Calculated properties

## α-cristobalite SiO2(101) with 4.9 single silanols per nm², C atom (in C12H34HfN4; bonded to 3 H and N; C-N 1.48 Å; one of 3 alike) of reacted Hf(NEtMe)4 (turned into C12H34HfN4 (with H2 from the slab, on O)), coverage 0.61 per nm²
r2SCAN+rVV10 results
remark: other products may be lower
carbon–hydrogen bond length: 1.09 angstrom
z − z(top heavy atom of the adsorbate-free surface): 1.7 angstrom